{"formula": "gaseous Si(OMe)3(dmae)⁺", "case": "doublet, cation of: (2-dimethylaminoethoxy)trimethoxysilane", "xc": "ωB97X-D3(BJ)", "minimum center–ligand bond length r(Si–O) [angstrom]": 1.611, "maximum centre-to-ligand Si–O distance [angstrom]": 1.648, "distance between the silicon and nitrogen atoms [angstrom]": 3.651, "smallest ∠(N–Si–O) [degrees]": 50, "largest ∠N–Si–O [degrees]": 162, "narrowest O–Si–O angle [degrees]": 104}